DFT results

rev-vdW-DF2//r2SCAN+rVV10 predicts that the H-covered 4H-SiC(0001̄) face (H:C = 1:1 in the top layer) after 6.1 H per nm² are replaced by F (0.98 nm² cell) (remark: a rebuilt layer, which a real surface needn't reach; on the hexagonally stacked one of this polytype's two terraces; r2SCAN+rVV10 missed its lab check on level shifts) has a change in vacuum level on surface modification, aligned to the potential in the slab interior of 2.20 eV.
RPBE//r2SCAN+rVV10 predicts that I-covered Ge(100) at 3.1 I atoms/nm², starting from the clean p(2×2) buckled-dimer surface (1.28 nm² cell) (remark: r2SCAN+rVV10 missed its lab check on level shifts) has a change in vacuum level on surface modification, aligned to the potential in the slab interior of 0.56 eV.